Calculated properties

formula & system & method & remark & result \\
\hline
the fcc Cu(001) / bcc W(001) junction & listed from the bottom up, matched at 8:5 surface cells, strained by up to 0.5%, each crystal's close-packed rows turned from the last one's by 18° & PBEsol+SOC + Landauer transport & the same calculation in r2SCAN missed its lab check; an idealized interface & AR 1.37 fΩ m²; 1 − T̄ for electrons incident from the lower Cu (T̄ = mean transmission probability) 63.1 %; mean probability of electron backscattering into the upper W for incidence from that side 49.4 %; Landauer–Büttiker conductance per unit area 0.4108 ×10¹⁵ S/m² \\
Σ25 (430)[001] symmetric tilt grain boundary in fcc Au & - & PBEsol+SOC + Landauer transport & the same calculation in r2SCAN missed its lab check; may depend on the cell's size & AR 0.145 fΩ m²; mean electron reflection probability 11.5 %; Landauer–Büttiker conductance per unit area 0.7925 ×10¹⁵ S/m² \\
Σ5 (001) twist grain boundary in fluorite NiSi2 & - & PBEsol + Landauer transport & the same calculation in r2SCAN missed its lab check on pure metals' clean boundaries; a lower structure may exist & AR 3.49 fΩ m²; mean electron reflection probability 65.5 %; Landauer–Büttiker conductance per unit area 0.1877 ×10¹⁵ S/m² \\
face-centred cubic Rh(111) contact with a 7-atomic-layer rocksalt-structure TiN(111) interlayer, N-terminated & bottom layer first, near-coincidence cell with 9, 7 and 9 surface unit cells, strain no more than 1.2%, twist angles between neighbouring crystals' close-packed directions θ$_{1}$ = 19°, θ$_{2}$ = 19°, leads mutually twinned & r2SCAN + Landauer transport & this method missed its lab check on sharp joins of pure metals; an idealized interface; it has moments that may be an artifact & AR 2.20 fΩ m²; mean electron reflection probability 82.9 %; Landauer–Büttiker conductance per unit area 0.3760 ×10¹⁵ S/m² \\
W/N/W sandwich with bcc (110) leads and an N coverage of 7 atoms/nm² & layers listed bottom to top, close-packed directions aligned & r2SCAN + Landauer transport & this method missed its lab check on sharp joins of pure metals; an idealized interface & AR 1.07 fΩ m²; mean electron reflection probability 46.2 %; Landauer–Büttiker conductance per unit area 0.4307 ×10¹⁵ S/m² \\
the asymmetric 33.6° grain boundary (-2 -13 5)/(-3 -3 2) (Σ33) in CsCl-type ScAl & - & LAK + Landauer transport & the same calculation in r2SCAN missed its lab check on pure metals' clean boundaries; a lower structure may exist; may depend on the cell's size; a form of nearly equal energy has another resistance & AR 4.50 fΩ m²; mean electron reflection probability 62.6 %; Landauer–Büttiker conductance per unit area 0.1392 ×10¹⁵ S/m² \\
Σ17(334)[1$\bar{1}$0] STGB in fcc Al & - & r2SCAN + Landauer transport & this method missed its lab check & AR 0.329 fΩ m²; mean electron reflection probability 31.5 %; Landauer–Büttiker conductance per unit area 0.9582 ×10¹⁵ S/m² \\
the bcc Mo(110) / Ca-terminated CrB-type CaSi(010) junction & listed from the bottom up, matched at 15:6 surface cells, strained by up to 0.5%, each crystal's close-packed rows turned from the last one's by 19° & PBEsol + Landauer transport & the same calculation in r2SCAN missed its lab check on sharp joins of pure metals; an idealized interface; may not be converged; sensitive to the cell, as the crystal has few channels; a lower structure may exist & AR 7.42 fΩ m²; 1 − T̄ for electrons incident from the lower Mo (T̄ = mean transmission probability) 91.9 %; mean electron reflection probability for incidence from the upper CaSi 50.8 %; Landauer–Büttiker conductance per unit area 0.09610 ×10¹⁵ S/m² \\
hcp Ru(0001) / Ir2Si-terminated MnP-type IrSi(101) junction & bottom → top, 12:3 surface cells, ε$_{max}$ = 2.1%, close-packed rows ∥ & PBEsol+SOC + Landauer transport & the same calculation in r2SCAN missed its lab check on sharp joins of pure metals; an idealized interface; may not be converged & AR 5.19 fΩ m²; 1 − T̄ for electrons incident from the lower Ru (T̄ = mean transmission probability) 92.1 %; mean electron reflection probability for incidence from the upper IrSi 40.9 %; Landauer–Büttiker conductance per unit area 0.1281 ×10¹⁵ S/m² \\
Σ37 (743)[-111] symmetric tilt grain boundary in CsCl-type IrAl & - & PBEsol + Landauer transport & the same calculation in r2SCAN missed its lab check on pure metals' clean boundaries; may depend on the cell's size & AR 6.32 fΩ m²; mean electron reflection probability 67.4 %; Landauer–Büttiker conductance per unit area 0.1067 ×10¹⁵ S/m² \\
the a fault with a vector of about [0.44 -0.38 0.5], which began as the Al-rich antiphase boundary on (2 1 0) with displacement vector 1/2[1 -1 1] in CsCl-type RhAl & - & r2SCAN + Landauer transport & this method missed its lab check on pure metals' clean boundaries; it slid to another displacement vector as it relaxed & AR 1.72 fΩ m²; mean electron reflection probability 42.9 %; Landauer–Büttiker conductance per unit area 0.2496 ×10¹⁵ S/m² \\
Σ61 (650)[001] symmetric tilt grain boundary in fcc Ir & - & r2SCAN + Landauer transport & this method missed its lab check; may not be converged & AR 0.247 fΩ m²; mean electron reflection probability 33.3 %; Landauer–Büttiker conductance per unit area 1.349 ×10¹⁵ S/m² \\
Σ3 (112)[1-10] symmetric tilt grain boundary in rock-salt TaC & - & PBEsol+SOC + Landauer transport & the same calculation in r2SCAN missed its lab check on pure metals' clean boundaries & AR 1.55 fΩ m²; mean electron reflection probability 63.1 %; Landauer–Büttiker conductance per unit area 0.4074 ×10¹⁵ S/m² \\
the bcc Ta(110) / C11b MoSi2(110) junction & listed from the bottom up, matched at 7:3 surface cells, strained by up to 1.6%, each crystal's close-packed rows turned from the last one's by 6° & r2SCAN + Landauer transport & this method missed its lab check on sharp joins of pure metals; an idealized interface; sensitive to the cell, as the crystal has few channels & AR 8.16 fΩ m²; 1 − T̄ for electrons incident from the lower Ta (T̄ = mean transmission probability) 95.4 %; mean electron reflection probability for incidence from the upper MoSi$_{2}$ 33.0 %; Landauer–Büttiker conductance per unit area 0.07867 ×10¹⁵ S/m² \\
the hcp Ru(0001) / 6 atomic planes of Ta-terminated anti-CdI2-type Ta2N(0001) / hcp Ru(0001) junction & listed from the bottom up, matched at 9:7:9 surface cells, strained by up to 0.2%, each crystal's close-packed rows turned from the last one's by 19° then 19° & LAK + Landauer transport & the same calculation in r2SCAN missed its lab check on sharp joins of pure metals; an idealized interface & AR 1.50 fΩ m²; mean electron reflection probability 71.9 %; Landauer–Büttiker conductance per unit area 0.4796 ×10¹⁵ S/m² \\
Σ25 (710)[001] symmetric tilt grain boundary in bcc Ta & - & r2SCAN + Landauer transport & this method missed its lab check & AR 0.461 fΩ m²; mean electron reflection probability 45.0 %; Landauer–Büttiker conductance per unit area 0.9759 ×10¹⁵ S/m² \\
TaN (33$\bar{6}$1) twin boundary (WC type) & - & PBEsol + Landauer transport & the same calculation in r2SCAN missed its lab check on pure metals' clean boundaries; sensitive to the cell, as the crystal has few channels & AR 74.3 fΩ m²; mean electron reflection probability 77.0 %; Landauer–Büttiker conductance per unit area 0.01037 ×10¹⁵ S/m² \\
the fcc Cu(111) / about 5 Å of melt-quenched TiN / fcc Cu(111) junction & mean of 3 small samples, listed from the bottom up, close-packed rows parallel, the two leads aligned & r2SCAN + Landauer transport & this method missed its lab check on sharp joins of pure metals; a learned potential made the glass; the film has reacted with the leads & AR 2.44 fΩ m² \\
the (32-53) twin boundary in hcp Ru & - & PBEsol + Landauer transport & the same calculation in r2SCAN missed its lab check & AR 0.670 fΩ m²; mean electron reflection probability 51.5 %; Landauer–Büttiker conductance per unit area 0.7683 ×10¹⁵ S/m² \\
(321) twin plane boundary in C11b-phase MoSi$_{2}$ & - & LAK + Landauer transport & the same calculation in r2SCAN missed its lab check on pure metals' clean boundaries; sensitive to the cell, as the crystal has few channels; may not be converged & AR 42.1 fΩ m²; mean electron reflection probability 81.7 %; Landauer–Büttiker conductance per unit area 0.01938 ×10¹⁵ S/m² \\
the CsCl-type NiAl(110) / C11b WSi2(110) junction & listed from the bottom up, matched at 8:5 surface cells, strained by up to 1.6%, each crystal's close-packed rows turned from the last one's by 24° & r2SCAN + Landauer transport & this method missed its lab check on sharp joins of pure metals; an idealized interface; sensitive to the cell, as the crystal has few channels & AR 9.47 fΩ m²; avg. electron reflectance as seen from the bottom NiAl side 93.0 %; mean electron reflection probability for incidence from the upper WSi$_{2}$ 45.2 %; Landauer–Büttiker conductance per unit area 0.07298 ×10¹⁵ S/m² \\
interlayer of carbon (3.3 atoms/nm²) sandwiched between Si-terminated (111) surfaces of fluorite-structure CoSi$_{2}$ & sequence from the lowest layer up, close-packed rows parallel, top and bottom leads aligned & LAK + Landauer transport & the same calculation in r2SCAN missed its lab check on sharp joins of pure metals; an idealized interface; a lower structure may exist & AR 1.17 fΩ m²; mean electron reflection probability 49.0 %; Landauer–Büttiker conductance per unit area 0.4186 ×10¹⁵ S/m² \\
the Σ37 (743)[-111] symmetric tilt grain boundary in bcc Mo & - & r2SCAN + Landauer transport & this method missed its lab check; may not be converged & AR 0.740 fΩ m²; mean electron reflection probability 46.9 %; Landauer–Büttiker conductance per unit area 0.6343 ×10¹⁵ S/m² \\
Σ15 (5-12)[11-2] symmetric tilt grain boundary in CsCl-type RuAl & - & PBEsol + Landauer transport & the same calculation in r2SCAN missed its lab check on pure metals' clean boundaries & AR 0.909 fΩ m²; mean electron reflection probability 54.8 %; Landauer–Büttiker conductance per unit area 0.6023 ×10¹⁵ S/m² \\
(21-34) twin boundary in WC-type WC & - & PBEsol+SOC + Landauer transport & the same calculation in r2SCAN missed its lab check on pure metals' clean boundaries & AR 8.19 fΩ m²; mean electron reflection probability 68.7 %; Landauer–Büttiker conductance per unit area 0.08395 ×10¹⁵ S/m² \\
the asymmetric 67° grain boundary (-4 7 -1)/(1 -6 13) in C11b WSi2 & - & PBEsol + Landauer transport & the same calculation in r2SCAN missed its lab check on pure metals' clean boundaries; sensitive to the cell, as the crystal has few channels & AR 46.1 fΩ m²; average electron reflection coefficient, incident from the ($\bar{4}$ 7 $\bar{1}$) grain 86.4 %; average electron reflection coefficient, incident from the (1 $\bar{6}$ 13) grain 88.7 %; Landauer–Büttiker conductance per unit area 0.01900 ×10¹⁵ S/m² \\
contact between (111)-oriented fcc Ir and (110)-oriented CsCl-type RuAl & bottom → top, 15:8 surface cells, ε$_{max}$ = 1.7%, close-packed rows ∥ & PBEsol + Landauer transport & the same calculation in r2SCAN missed its lab check on sharp joins of pure metals; an idealized interface & AR 1.05 fΩ m²; 1 − T̄ for electrons incident from the lower Ir (T̄ = mean transmission probability) 68.3 %; mean electron reflection probability for incidence from the upper RuAl 56.6 %; Landauer–Büttiker conductance per unit area 0.5945 ×10¹⁵ S/m² \\
the W-terminated WC-type WC(0001) / fcc Ir(111) junction & listed from the bottom up, matched at 12:13 surface cells, strained by up to 1.5%, each crystal's close-packed rows turned from the last one's by 16° & PBEsol + Landauer transport & the same calculation in r2SCAN missed its lab check on sharp joins of pure metals; an idealized interface & AR 4.89 fΩ m²; avg. electron reflectance as seen from the bottom WC side 46.7 %; mean probability of electron backscattering into the upper Ir for incidence from that side 92.4 %; Landauer–Büttiker conductance per unit area 0.1420 ×10¹⁵ S/m² \\
the MnP-type PtSi(010) / 7.5 O atoms per nm² / MnP-type PtSi(010) junction & listed from the bottom up, close-packed rows parallel & PBEsol + Landauer transport & the same calculation in r2SCAN missed its lab check on sharp joins of pure metals; an idealized interface; a lower structure may exist & AR 4.03 fΩ m²; mean electron reflection probability 63.5 %; Landauer–Büttiker conductance per unit area 0.1575 ×10¹⁵ S/m² \\
Al substituting for Sc at the asymmetric 35.4° grain boundary (1 -4 1)/(-11 -4 5) (Σ27) in L12 Al3Sc & lowest-energy of the configurations sampled, 3.76 antisite atoms nm⁻² & LAK + Landauer transport & the same calculation in r2SCAN missed its lab check on pure metals' clean boundaries & AR 1.76 fΩ m²; average electron reflection coefficient, incident from the (1 $\bar{4}$ 1) grain 50.6 %; average electron reflection coefficient, incident from the ($\bar{1}$1 $\bar{4}$ 5) grain 49.5 %; Landauer–Büttiker conductance per unit area 0.2844 ×10¹⁵ S/m² \\
Σ7 (111) twist grain boundary in fcc Ag & - & LAK + Landauer transport & the same calculation in r2SCAN missed its lab check & AR 0.0825 fΩ m²; mean electron reflection probability 6.69 %; Landauer–Büttiker conductance per unit area 0.8100 ×10¹⁵ S/m² \\
Σ41 (540)[001] symmetric tilt grain boundary in rock-salt TiN & - & PBEsol + Landauer transport & the same calculation in r2SCAN missed its lab check on pure metals' clean boundaries; a lower structure may exist & AR 0.625 fΩ m²; mean electron reflection probability 43.9 %; Landauer–Büttiker conductance per unit area 0.7028 ×10¹⁵ S/m² \\